First-principles data

Within B2GP-PLYP-D3(BJ)//ωB97X-D3(BJ), the gas-phase dissociative electron attachment e⁻ + YH2(NH2) → YH(NH2)⁻ + H (remark: not checked against measurements) is found to have a thermochemical onset at 0 K of 2.20 eV.

Within PBE0-D3(BJ)/SMD//B3LYP-D4 with no outer waters, the formation of [MoO3(C6H4NO2)(OH)]²⁻ from [MoO4]²⁻ and C6H5NO2 in aqueous solution (ligand, in any protonation state: picolinate) (remark: not checked against measurements, and ωB97M-V/SMD's mean absolute error on binding constants is 8.1 log units) is found to have a log K at 25 °C of -3.6.

Within r²SCAN, an In atom (bonded to 6 O at 2.09 to 2.42 Å) in amorphous In-Zn oxide (In:Zn = 2:1) (defect-free, quenched sample 2) (remark: such values missed their lab check, which had only other elements; a learned potential made the glass) is found to have a QCC C_Q for In-115 of 189 MHz and an asymmetry ηQ of the quadrupole coupling tensor of 0.77.

amorphous HfO2 with 6.7 OH per nm², after replacing 0.8 OH per nm² by Cl (1.20 nm² cell) was studied in r2SCAN+rVV10 (remark: from a provisional projection; one patch of a glass that a learned potential made), where its mean Cl-Hf ICOHP for added Cl bonded to 1 Hf equals -4.30 eV and its mean BO(Cl–Hf) by ICOBI, added Cl bonded to 1 Hf equals 0.67.

Within transition-state theory on ωB97M(2)//PBE0-D3(BJ), the gas-phase reaction Ti(nPr)Cl3 → TiHCl3 + propene (remark: not checked against measurements; the saddle lies below the separated products) is found to have a base-10 logarithm of the high-pressure limiting rate constant (in s⁻¹) at 200 °C of -1.3, a base-10 logarithm of the high-pressure limiting rate constant (in s⁻¹) at 300 °C of 1.3 and a base-10 logarithm of the high-pressure limiting rate constant (in s⁻¹) at 400 °C of 3.1.

A C atom occupying a Si lattice site adjacent to an O atom occupying a N lattice site (C_Si–O_N) in β-Si3N4 (charge -2, spin 1/2, on the N site with 3 Si at a mean 1.74 Å, about C1 symmetry, nucleus: Si with 1 O at 1.64 Å, 3 N at 1.75 to 2.08 Å and 1 C at 1.95 Å, 1.95 Å from the atom with the most spin) was studied in HSE06 (remark: the isotropic part lacks core polarization), where its eigenvalue of A(²⁹Si) closest to zero equals 34.5 MHz, its ²⁹Si principal hyperfine coupling constant (intermediate in magnitude) equals 35.7 MHz and its largest-magnitude principal component of A(²⁹Si) equals 40.0 MHz.

the gas-phase dissociative electron attachment e⁻ + SbMe → Sb + CH3⁻ was studied in B2GP-PLYP-D3(BJ)//ωB97X-D3(BJ) (remark: not checked against measurements), where its thermochemical onset at 0 K equals 2.07 eV.

an isolated pair of neutral Sc and W atoms (lowest electronic state found, the interaction energy over the bare nuclei's repulsion) was studied in scalar-relativistic r2SCAN (remark: not checked against measurements; lacks spin-orbit coupling, which matters here), where its screening function at an interatomic distance of 1.6 Å equals 0.000307, its screening function at an interatomic distance of 1.8 Å equals -3e-05 and its screening function at an interatomic distance of 2 Å equals -0.000157.

SiH2N(CH3)2 adsorbed on W(110) was studied in rev-vdW-DF2, where its shortest N–W bond length between adsorbate and surface equals 2.28 Å, its shortest Si–W bond length between adsorbate and surface equals 2.52 Å, its shortest H–W bond length between adsorbate and surface equals 1.86 Å, its C-N bond length of the adsorbed species equals 1.48 Å, its N-Si bond length of the adsorbed species equals 1.87 Å and its longest silicon-hydrogen bond length in the adsorbate equals 1.69 Å.

Within r2SCAN+rVV10, Co(CO)3(NO) adsorbed on bare Cu(111) surface (0.88 nm² cell) is found to have a shortest nitrogen–copper distance, from the molecule to the surface of 1.96 Å, a shortest cobalt–copper distance, from the molecule to the surface of 2.49 Å, a shortest oxygen–copper distance, from the molecule to the surface of 2.03 Å, a maximum relative elongation of the molecule's Co–N bonds on adsorption of 17 % and a net Bader charge of the adsorbed molecule of -0.90 e.

The reaction C4H10O3P* + H2O → BuPO3H2 + OH* at a full inhibitor layer of butylphosphonic acid (bound by BuPO3H2 + OH* → PC4H10O3* + H2O; 4.5 per nm²) on hydroxylated monoclinic ZrO2(-111), with 4.5 bridging OH per nm² (1.33 nm² cell) was studied in rev-vdW-DF2//r2SCAN+rVV10 (remark: r2SCAN+rVV10 missed its lab check on layers' densities and losses; the reference surface relaxed to a lower form), where its reaction energy before product desorption, relative to the separated reactants equals 0.35 eV.

A P atom occupying an O lattice site (P_O) in α-quartz SiO2 (space group P3221, trigonal) (charge 0, C1 symmetry, atom: the defect's P, with 2 Si as neighbours) was studied in HSE06 at r2SCAN's lattice, where its Einstein wavenumber ν̃_E in the stiffest direction with the remaining atoms held fixed equals 449 1/cm.